Computed values

FePd (R-3m), (11-20) surface, 8.0 Å film by PBEsol -> magnetic moment per atom 1.66 μB/atom
orthorhombic MgSiN$_{2}$ (Pna2$_{1}$, No. 33), (100) surface plane, thickness t = 5.3 Å by PBE -> γ$_{surf}$ 1.70 J m-2
trigonal Mg$_{2}$Zn$_{2}$S$_{3}$Se (P3m1, No. 156), (11$\bar{2}$0) surface plane, thickness t = 7.9 Å by r2SCANh -> ionization potential 6.60 eV
rhombohedral In$_{2}$O$_{3}$ (R3m, No. 160), Pb$_{\mathrm{In}}$ center (5-fold site), on 1 of 14 sublattice sites by PET-OMat-S+D3(BJ) (machine-learned potential) -> ΔE$_{sub}$ 2.15 eV
hexagonal InGaSe$_{2}$ (P$\bar{6}$m2, No. 187), Si$_{\mathrm{Ga}}$ center, on 1 of 8 sublattice sites by MACE-MPA-0+D3(BJ) (machine-learned potential) -> ΔE$_{sub}$ 0.85 eV
rock-salt LiCl, (001) surface plane, thickness t = 10.1 Å by PET-MAD-S 1.6 (machine-learned potential) -> γ$_{surf}$ 0.19 J m-2
cubic PtCuNi (F$\bar{4}$3m, No. 216), neutral Va$_{\mathrm{Cu}}$ center, 24 atoms per supercell, pure elements as reference by PBEsol -> formation energy E$_{f}$ -1.07 eV
MgZnO2 (P-6m2), (11-20) surface, 8.8 Å film by PBE -> γ$_{surf}$ 1.05 J m-2